Calculations on O-site vacancy in an amorphous InGaZnO4 model cooled at 270 K/ps (168-atom supercell, sample 2) with HSE06 + transition-state theory with r2SCAN prefactors (remark: a learned potential made the glass; not checked against measurements; corrected for the glass's own relaxation) yield a log10 D (cm²/s) at 100 °C, q = +2 of -20.6, a log10 D (cm²/s) at 200 °C, q = +2 of -15.9, a log10 D (cm²/s) at 300 °C, q = +2 of -13.0 and a log10 D (cm²/s) at 400 °C, q = +2 of -11.1.

Calculations on CNMe adsorbed on α-cristobalite SiO2(101) with 4.9 single silanols per nm² (adsorbed as the whole molecule, 0.61 per square nanometre) with r2SCAN+rVV10 (remark: this method missed its lab check) yield an E_slab+ads − E_slab − E_ads,free of -0.68 eV.